zirconium boride ZrB<sub>2</sub> (space group P6/mmm), interstitial O (O<sub>i</sub>) diffusion, at the energy maximum along the (001) in-plane migration path, O 2-fold coordinated by B
functional: r2SCAN
closest O-B contact: 1.41 Å
O offset from the nearest ideal B position: 1.10 Å
O jump distance: 1.18 Å